r²SCAN ΔSCF on r²SCAN+rVV10 geometries gives a surface Ru atom (bonded to H and 9 Ru; level with the adsorbate-free surface's top heavy atom; one of 4 alike) beside reacted SiH2I2 (split into Si (on Ru), 2 × H (on Ru) and 2 × I (on Ru)) on clean Ru(0001) (coverage 0.99 × 10¹⁴ cm⁻²) (remark: its lab check passed, but had no case like this; other products may be lower) a Ru 3d5/2 binding energy (referenced to the Fermi level, calibrated to one measured line) of 279.66 eV, a Ru 3d5/2 CLS relative to the substrate component of -0.33 eV, a Ru 3d5/2 BE shift from the substrate line (initial-state part only) of -0.26 eV and a ΔBE_final(Ru 3d5/2) vs. substrate peak of -0.07 eV.